{"formula": "AlN", "case": "sulfur–vacancy complex (SN–VAl), charge -1, spin 1/2, about C1 symmetry, nucleus: S with 3 Al at 2.21 to 2.24 Å, part of the defect, 3.0 Å from the atom with the most spin", "xc": "DD-PBE0 on HSE06 geometries", "quadrupole coupling eQVzz/h of ³³S [MHz]": 3.82, "net spin on the atom (in its Voronoi cell) [electrons]": 0.043}
{"formula": "4H-SiC", "case": "sulfur–vacancy complex (SC–VC), 4H polytype, charge +1, spin 1/2, on the hexagonal site of C and the quasi-cubic site of C, about Cs symmetry, nucleus: S with 4 Si at 2.15 to 2.44 Å, part of the defect, 3.48 Å from the atom with the most spin", "xc": "HSE06", "quadrupole coupling eQVzz/h of ³³S [MHz]": 8.05, "field-gradient asymmetry η": 0.36, "net spin on the atom (in its Voronoi cell) [electrons]": -0.003, "net s spin on the atom (in its PAW sphere) [electrons]": -0.001, "net p spin on the atom (in its PAW sphere) [electrons]": -0.002, "net d spin on the atom (in its PAW sphere) [electrons]": -0.001}
{"formula": "GaN", "case": "manganese–sulfur complex (MnGa–SN), charge +1, spin 2, about Cs symmetry, nucleus: S with 3 Ga at 2.24 to 2.26 Å and 1 Mn at 2.34 Å, part of the defect, 2.34 Å from the atom with the most spin", "xc": "HSE06", "quadrupole coupling eQVzz/h of ³³S [MHz]": 4.29, "field-gradient asymmetry η": 0.16, "net spin on the atom (in its Voronoi cell) [electrons]": 0.066, "net s spin on the atom (in its PAW sphere) [electrons]": 0.009, "net p spin on the atom (in its PAW sphere) [electrons]": 0.022, "net d spin on the atom (in its PAW sphere) [electrons]": 0.007}